First-principles data

Compound & System & Theory & Remark & ²⁹Si isotropic hyperfine coupling constant [MHz] & Anisotropic HF interaction constant b for ²⁹Si (defined by A∥ = a + 2b) [MHz] \\
\hline
4H-carborundum & F$_\text{C}$-C$_\text{Si}$ pair, 4H polytype, charge +2, spin 1/2, on the hexagonal site of Si and the quasi-cubic site of C, about Cs symmetry, nucleus: Si with 4 C at 1.87 to 1.92 Å, 2.69 Å from the atom with the most spin, mean of 2 alike & DD-PBE0 on HSE06 geometries & the isotropic part lacks core polarization & -71.2 & -4.28 \\